First-principles data

We ran r2SCAN with semicore states on a Ga atom (bonded to 5 O at 1.89 to 2.06 Å) in a-InGaZnO4 obtained at a quenching rate of 270 K ps⁻¹ (defect-free quenched configuration #2) (remark: such values missed their lab check; a learned potential made the glass) and found that its quadrupole interaction constant C_Q of the ⁷¹Ga nucleus is -23.0 MHz.